Computed values

crystal	space group	theory	remark	formation enthalpy [eV/atom]
NbZrO4	Pmn2_1	MS2	doubtful: it includes the strain energy of another functional's geometry	-3.0